First-principles data

When aluminium nitride (P63/mmc, #194) is calculated with PBE, the frequency of the lowest Γ-point optical mode (negative values denote imaginary frequencies) is 183.1 cm^-1.
When TiWO4 (Cmmm) (-2.4% biaxial strain in the (001) plane) is calculated with PBE, the mean atomic volume is 10.8 Å^3/atom.
We ran PBE on matlockite (PbFCl) (P4/nmm) and found that its me* is 0.43 m_0.
We ran PBEsol on ScMnCo (Imma) (+3.38% shear strain between [010] and [001]) (remark: not the ground state) and found that its DOS within ~0.2 eV of EF is 0.938 states/eV per atom, its spin polarization P close to the Fermi level is 7.30 %, its highest spin magnetic moment among all atomic sites is 0.865 μB, its E_strain is 4.220 meV/atom and its shear stress is 3.025 GPa.
We ran PBE on Sn2Ge5Si (P3m1, #156) and found that its DOS within ~0.2 eV of EF is 0.103 states/eV per atom.
When SiGe (P3m1) is calculated with r2SCAN, the bulk modulus B is 85 GPa.
We ran r2SCAN on Ti2IrNiSi2 (P21/m, #11) and found that its mean atomic volume is 13.7 Å^3/atom.
When W3MoO12 (Pmm2, #25) (+2.4% strain along the [010] axis, no transverse cell relaxation) is calculated with PBE0@PBE, the calculated electronic band gap is 2.56 eV.
When VNbO4 (Cmmm, #65) (under biaxial strain of -0.8% in the (001) plane) is calculated with PBEsol, the magnetic moment per atom is 0.30 Bohr magnetons per atom.
When CoNiSi4 (P4/mmm, #123) (at a pressure of 3 GPa) is calculated with CHGNet 0.3.0 (machine-learned potential), the mean atomic volume is 12.7 Å^3/atom.
We ran rSCAN on SnGeS2 (P4/mmm) and found that its mean atomic volume is 22.1 Å^3/atom.
We ran GW (G0W0@PBE) on Nowotny–Juza lithium zinc arsenide and found that its calculated electronic band gap is 1.17 eV. In the lab, it shows a band gap of 1.5 eV (direct).
When h-boron nitride (under biaxial strain of -2% in the (0001) plane) is calculated with LDA, the me* is 0.50 m_0.
When GeSi3C3Sn (Cm, #8) (under biaxial strain of -0.5% in the (100) plane) is calculated with r2SCAN, the cell length a is 11.09 Å, the cell length b is 3.347 Å, the unit cell dimension c is 5.990 Å, the ρ is 4.719 g cm⁻³, the ⟨dNN⟩ is 1.980 Å and the shortest Ge–neighbor distance in the first coordination shell is 2.265 Å.
We ran MACE-MPA-0 (machine-learned potential) on Ba10InAl10Bi (Pmm2, #25) and found that its mean atomic volume is 32.8 Å^3/atom.
We ran PBEsol on Sn2SbNbO6 (Pmm2, #25) and found that its mean atomic volume is 14.9 Å^3/atom.
We ran vdW-DF2 on rocksalt lanthanum monoantimonide (Fm-3m, #225) (under biaxial strain of +2% in the (001) plane) and found that its calculated electronic band gap is 0.00 eV. Experimentally, unstrained LaSb (NaCl type, Fm-3m) has a band gap of 0 eV (a metal, no gap).
We ran PBEsol on SrFCl (P63/mmc) (on the lattice of SrFBr) (remark: without LO-TO splitting) and found that its maximum zone-center phonon frequency (no LO-TO splitting) is 288 cm^-1.
We ran rigid-ion Morse (force field) on BaCaTi2O6 (Fm-3m, #225) (under biaxial strain of +2% in the (110) plane) and found that its E_strain is 10.26 meV/atom and its average in-plane stress (tensile positive) is 6.558 GPa.
We ran LDA on PbSi5C3Ge3 (P3m1) (at 16 GPa) (remark: doubtful) and found that its DOS within ~0.4 eV of EF is 0.258 states/eV per atom.
We ran optB88-vdW on NaCl-type cuprous bromide and found that its calculated Eg (direct) is 1.625 eV. In experiments on CuBr (cubic, F-43m), the band gap is 2.94 eV (300 K, direct).
We ran PBE on a free-standing 2D crystal of hafnium dioxide (in the unit cell of PtO2) and found that its IP is 8.16 eV.
When CsCl-type RhIn (Pm-3m, #221) is calculated with MACE-MPA-0 (machine-learned potential), the ΔHf is -0.45 eV atom⁻¹.
We ran PBE+D3(BJ) on Ga3AlN3As (P3m1, #156) and found that its DOS within ~0.4 eV of EF is 0.136 states/eV per atom.